Calculations on a (001) film of YAl (about 11 Å thick, with In for the outermost Al) with HISS yield a work function of 3.68 eV.
With r2SCAN meta-GGA, we obtain for the L10 VRh (110) surface (9.5 Å film) a work function of 4.54 eV.
With HSE06 hybrid DFT, we obtain for a (001) slab of La₂SnO (about 9 Å thick (on the ordered crystal's own axes), with Lu for the outermost La) (remark: doubtful) a work function of 3.99 eV.
With HSE06 hybrid DFT, we obtain for the SrMgAg₂Zn₂ (112̄0) surface [P3̄m1, No. 164] (6.8 Å film) a work function of 3.39 eV.
Calculations on the Ca₂RuSi₂ (001) surface [C2/m, No. 12] (8.8 Å film) with r2SCAN+rVV10 yield a work function of 3.07 eV.
Calculations on a (112̄0) slab of AgCu₂ (about 8 Å thick ({211} on the underlying cubic axes), with Al for the outermost Ag) with DFT (PBEsol) (remark: doubtful) yield a work function of 4.49 eV.
With r2SCAN meta-GGA, we obtain for the Sr₄ZnIn (110) surface [P4/mmm, No. 123] (5.6 Å film) a work function of 2.60 eV.
Calculations on the Hf₆In₅Sb (010) surface [Cmmm, No. 65] (19.8 Å film) with r2SCAN meta-GGA yield a work function of 3.87 eV.